DD-PBE0 on HSE06 geometries predicts that the scandium–nitrogen complex (ScHf–NO) in m-HfO₂ (charge -1, spin 1/2, on the O site with 4 Hf at a mean 2.20 Å, about C1 symmetry, nucleus: Hf with 6 O at 2.03 to 2.29 Å and 1 N at 2.13 Å, 2.13 Å from the atom with the most spin) (remark: this charge is never the stable one; the isotropic part lacks core polarization) has an isotropic hyperfine coupling constant of ¹⁷⁷Hf of -15.9 MHz and an axial part (A∥ − A_iso)/2 of the ¹⁷⁷Hf hyperfine tensor of 0.94 MHz.